Simulation summary

Within rev-vdW-DF2, Br substituting for Te in SnPtS2Te2 (space group P2/m) (12.5% Br) is found to have a density of states within about 0.4 eV of the Fermi level of 0.317 states/eV per atom. Within PBE+D3(BJ), an As<sub>S</sub> center (next to 1 Mo and 2 W) in WMo<sub>2</sub>VS<sub>8</sub> (space group Pmm2, orthorhombic) (As doping level: 6.25%) (remark: doubtful) is found to have a density of states within about 0.4 eV of the Fermi level of 0.366 states/eV per atom. A Fe<sub>Co</sub> center in CoAgCu<sub>2</sub> (space group P3m1, trigonal) (Fe doping level: 25%) was studied in WC, where its density of states within about 0.4 eV of the Fermi level equals 0.676 states/eV per atom, its spin polarisation near the Fermi level equals -51.58 %, its net spin moment of the cell equals 8.209 μB and its largest spin moment on one atom equals 2.975 μB. Within DFT-LDA, a neutral C interstitial in TiVC2 (space group R-3m) (28-atom cell) is found to have a density of states within about 0.4 eV of the Fermi level of 0.357 states/eV per atom. Within GGA-PBEsol, Sr<sub>2</sub>TiNbO<sub>6</sub> (space group P4/mmm, tetragonal) is found to have a density of states within about 0.4 eV of the Fermi level of 0.199 states/eV per atom. Within PBE+D3(BJ), a Br<sub>S</sub> center (site 3 of 4) in ZrTiSe<sub>2</sub>S<sub>2</sub> (space group P3m1, trigonal) (1 of 12 replaced) is found to have a density of states within about 0.4 eV of the Fermi level of 0.297 states/eV per atom. Within PBE+rVV10L, SnSi<sub>5</sub>Ge<sub>3</sub>C<sub>3</sub> (space group Cm, monoclinic) is found to have a density of states within about 0.4 eV of the Fermi level of 0.103 states/eV per atom. Li<sub>3</sub>AgAuF<sub>5</sub> (space group Imm2, orthorhombic) was studied in GGA-PBEsol (remark: doubtful), where its density of states within about 0.4 eV of the Fermi level equals 0.190 states/eV per atom. Within GGA-PBEsol, In substituting for Zn in CuZnO2 (space group R3m) (14.3% In) is found to have a density of states within about 0.4 eV of the Fermi level of 0.565 states/eV per atom. Within DFT-LDA, an O<sub>N</sub> center (site 3 of 3) in Ti<sub>6</sub>CN<sub>5</sub> (space group C2/m, monoclinic) (O doping level: 20%) is found to have a density of states within about 0.4 eV of the Fermi level of 0.404 states/eV per atom. Within DFT-LDA, Pd<sub>3</sub>Pt<sub>2</sub>NiSi<sub>2</sub>Ge (space group Pm, monoclinic) is found to have a density of states within about 0.4 eV of the Fermi level of 0.255 states/eV per atom. LaCo<sub>4</sub>Zn (space group P-6m2, hexagonal) was studied in optB88-vdW, where its density of states within about 0.4 eV of the Fermi level equals 1.227 states/eV per atom, its spin polarisation near the Fermi level equals -56.26 % and its largest spin moment on one atom equals 1.223 μB. A B<sub>C</sub> center in α-Ta<sub>2</sub>C (space group P-3m1, trigonal) (1 of 9 replaced) was studied in GGA-PBEsol, where its density of states within about 0.4 eV of the Fermi level equals 0.312 states/eV per atom. Within PBE+D3(BJ), a V<sub>Ru</sub><sup>0</sup> center in RuPd<sub>4</sub>AlI<sub>2</sub> (space group I4/mmm, tetragonal) (32-site supercell) is found to have a density of states within about 0.4 eV of the Fermi level of 0.778 states/eV per atom. A V<sub>N</sub><sup>0</sup> center (site 3 of 3) in Hf<sub>4</sub>Zr<sub>2</sub>C<sub>3</sub>N<sub>3</sub> (space group Cm, monoclinic) (24-site supercell) was studied in DFT-LDA, where its density of states within about 0.4 eV of the Fermi level equals 0.238 states/eV per atom. Within r2SCAN+rVV10, pyrite-type PtSb<sub>2</sub> (space group Pa-3, cubic) is found to have a density of states within about 0.4 eV of the Fermi level of 0.139 states/eV per atom. Within GFN1-xTB (tight binding), a S<sub>Mo</sub><sup>0</sup> center (site 1 of 2) in NbMo<sub>2</sub>S<sub>3</sub>Se<sub>3</sub> (space group P3m1, trigonal) (36-site supercell) is found to have a density of states within about 0.4 eV of the Fermi level of 0.518 states/eV per atom. Sr2PtAgAs2 (space group P-6m2) was studied in BLYP (remark: doubtful: the average over energy may be far from the value at the Fermi level itself, and can even change the other way), where its density of states within about 0.4 eV of the Fermi level equals 0.327 states/eV per atom. Within GGA-PBEsol, a Mg<sub>Si</sub> center in Si<sub>4</sub>Ge<sub>3</sub>C (space group P-43m, cubic) (1 of 16 replaced) is found to have a density of states within about 0.4 eV of the Fermi level of 0.211 states/eV per atom. A V<sub>B</sub><sup>0</sup> center in hexagonal TaB<sub>2</sub> (24-site supercell) was studied in GGA-PBE, where its density of states within about 0.4 eV of the Fermi level equals 0.265 states/eV per atom. Within vdW-DF-cx, KCu4S3 (space group P4/mmm) (remark: doubtful) is found to have a density of states within about 0.4 eV of the Fermi level of 0.391 states/eV per atom. Within SCAN, TaNbC (space group Cm, monoclinic) is found to have a density of states within about 0.4 eV of the Fermi level of 0.391 states/eV per atom. A N<sub>O</sub> center (site 1 of 3) in BaSrTa<sub>2</sub>O<sub>6</sub> (space group P4/mmm, tetragonal) (1 of 24 replaced) was studied in r²SCAN, where its density of states within about 0.4 eV of the Fermi level equals 0.227 states/eV per atom. A P<sub>Se</sub> center in MoReS<sub>3</sub>Se (space group P3m1, trigonal) (doped at 1 in 4, biaxially strained by -3% in the (0001) plane) was studied in PBE+D3(BJ), where its density of states within about 0.4 eV of the Fermi level equals 0.230 states/eV per atom. Within vdW-DF-cx, Z-phase NbCrN is found to have a density of states within about 0.4 eV of the Fermi level of 0.387 states/eV per atom. Within optB88-vdW, a V<sub>Hf</sub><sup>0</sup> center in HfZrS<sub>2</sub>Te<sub>2</sub> (space group P3m1, trigonal) (24-site supercell) is found to have a density of states within about 0.4 eV of the Fermi level of 0.263 states/eV per atom. A V<sub>P</sub><sup>0</sup> center (site 2 of 4) in TaWMo<sub>4</sub>P<sub>6</sub> (space group Pmm2, orthorhombic) (24-site supercell) was studied in vdW-DF-cx, where its density of states within about 0.4 eV of the Fermi level equals 0.501 states/eV per atom. Cr substituting for Mn in MnNi2Al (space group Fm-3m) (12.5% Cr) was studied in GGA-PBE, where its density of states within about 0.4 eV of the Fermi level equals 0.721 states/eV per atom, its spin polarisation near the Fermi level equals -23.73 %, its net spin moment of the cell equals 31.35 μB and its largest spin moment on one atom equals 3.273 μB. A neutral C interstitial in FeB-type TiSi (space group Pnma) (32-atom cell) was studied in DFT-LDA, where its density of states within about 0.4 eV of the Fermi level equals 0.454 states/eV per atom. MnFeO<sub>3</sub> (space group R3c, rhombohedral) was studied in GGA-PBEsol (remark: not the ground state), where its density of states within about 0.4 eV of the Fermi level equals 0.676 states/eV per atom, its spin polarisation near the Fermi level equals -49.49 % and its largest spin moment on one atom equals 3.689 μB. P substituting for N (next to 3 Hf and 3 Zr) in HfZr2CN2 (space group P3m1) (1 in 8) was studied in SCAN, where its density of states within about 0.4 eV of the Fermi level equals 0.286 states/eV per atom. Within WC, NiAl<sub>2</sub> (space group P-3m1, trigonal) is found to have a density of states within about 0.4 eV of the Fermi level of 0.444 states/eV per atom.